1. cubic PdCu<sub>3</sub> (100) deposited on trigonal ZrS<sub>2</sub> (0001): r2SCAN+rVV10 minimum atom–atom distance between film and substrate 2.21 Å, interface dipole (ID) -0.79 eV
2. film of orthorhombic BiNbO<sub>4</sub> (010) on orthorhombic NdBO<sub>3</sub> (011): r2SCAN+rVV10 with HSE06 band edges (remark: 4f levels left out) valence-band edge of BiNbO<sub>4</sub> above that of NdBO<sub>3</sub> 0.52 eV, conduction-band edge of BiNbO<sub>4</sub> above that of NdBO<sub>3</sub> -1.76 eV
3. In2Se3-tet on MgAl2Se4: r2SCAN+rVV10 areal binding energy 11.54 meV/Å², interfacial distance 3.567 Å, interfacial dipole shift 0.039 eV
4. crystalline Cr<sub>3</sub>Au/a-ZrO<sub>2</sub> interface: DFT-r2SCAN (remark: a learned potential made the glass) vacuum WF of the gate electrode with the dielectric removed 4.148 eV, unrelaxed work of adhesion 2.695 J/m^2